DFT results

With r²SCAN, we obtain for HfNbB4 (Immm) a modulus of the niobium nuclear quadrupole coupling e²Qq/h of 32.9 MHz, a frequency of the uppermost Nb NQR line of 5.48 MHz, a principal EFG component V_zz at the B site of 0.19 ×10²¹ V/m², a quadrupole asymmetry parameter for boron of 0.94, a modulus of the boron nuclear quadrupole coupling e²Qq/h of 0.184 MHz and a frequency of the uppermost B NQR line of 0.105 MHz. Calculations on Hf2InN (R3m) with r²SCAN yield a modulus of the nitrogen nuclear quadrupole coupling e²Qq/h of 0.161 MHz and a frequency of the uppermost N NQR line of 0.121 MHz. Calculations on NaSO2 (P2/c) with r²SCAN yield a modulus of the sulfur nuclear quadrupole coupling e²Qq/h of 23.7 MHz and a frequency of the uppermost S NQR line of 13.1 MHz. Calculations on CsTiSbO4 (P21/m) with r2SCAN+rVV10 yield a modulus of the titanium nuclear quadrupole coupling e²Qq/h of 7.82 MHz, a frequency of the uppermost Ti NQR line of 1.65 MHz, a principal EFG component V_zz at the Sb site of -32.9 ×10²¹ V/m², a quadrupole asymmetry parameter for antimony of 0.10, a modulus of the antimony nuclear quadrupole coupling e²Qq/h of 432 MHz and a frequency of the uppermost Sb NQR line of 129 MHz. With r²SCAN, we obtain for Sc2NiZn (P4/mmm) a modulus of the nickel nuclear quadrupole coupling e²Qq/h of 1.55 MHz, a frequency of the uppermost Ni NQR line of 0.776 MHz, a principal EFG component V_zz at the Zn site of 0.16 ×10²¹ V/m², a quadrupole asymmetry parameter for zinc of 0.00, a modulus of the zinc nuclear quadrupole coupling e²Qq/h of 0.463 MHz and a frequency of the uppermost Zn NQR line of 0.139 MHz. With r²SCAN, we obtain for MoSCl (F-43m) a modulus of the sulfur nuclear quadrupole coupling e²Qq/h of 6.86 MHz, a frequency of the uppermost S NQR line of 3.43 MHz, a principal EFG component V_zz at the Cl site of -8.31 ×10²¹ V/m², a quadrupole asymmetry parameter for chlorine of 0.00, a modulus of the chlorine nuclear quadrupole coupling e²Qq/h of 16.4 MHz and a frequency of the uppermost Cl NQR line of 8.21 MHz. With r2SCAN+rVV10, we obtain for CsSrPS4 (P2_1/m) a modulus of the strontium nuclear quadrupole coupling e²Qq/h of 28.9 MHz, a frequency of the uppermost Sr NQR line of 4.67 MHz, a principal EFG component V_zz at the P site of 0.92 ×10²¹ V/m² and a quadrupole asymmetry parameter for phosphorus of 0.57. Calculations on Mn4ZnAlC2 (P-6m2) with r²SCAN yield a modulus of the aluminum nuclear quadrupole coupling e²Qq/h of 9.40 MHz, a frequency of the uppermost Al NQR line of 2.82 MHz, a principal EFG component V_zz at the C site of 0.44 ×10²¹ V/m² and a quadrupole asymmetry parameter for carbon of 0.00. Calculations on Hf2Fe5B4 (Fmmm) with r²SCAN yield a modulus of the boron nuclear quadrupole coupling e²Qq/h of 1.24 MHz and a frequency of the uppermost B NQR line of 0.675 MHz. With r²SCAN, we obtain for RuO(SO4) (C2/c) a modulus of the sulfur nuclear quadrupole coupling e²Qq/h of 2.57 MHz and a frequency of the uppermost S NQR line of 1.33 MHz. With r2SCAN+rVV10, we obtain for Sr4BiSbO (I4mm) a modulus of the antimony nuclear quadrupole coupling e²Qq/h of 38.3 MHz, a frequency of the uppermost Sb NQR line of 11.5 MHz, a principal EFG component V_zz at the O site of 3.27 ×10²¹ V/m², a quadrupole asymmetry parameter for oxygen of 0.00, a modulus of the oxygen nuclear quadrupole coupling e²Qq/h of 2.02 MHz and a frequency of the uppermost O NQR line of 0.607 MHz. With r²SCAN, we obtain for CaTiO3 (R-3) a modulus of the titanium nuclear quadrupole coupling e²Qq/h of 9.53 MHz, a frequency of the uppermost Ti NQR line of 2.04 MHz, a principal EFG component V_zz at the O site of -0.49 ×10²¹ V/m², a quadrupole asymmetry parameter for oxygen of 0.53, a modulus of the oxygen nuclear quadrupole coupling e²Qq/h of 0.301 MHz and a frequency of the uppermost O NQR line of 0.086 MHz.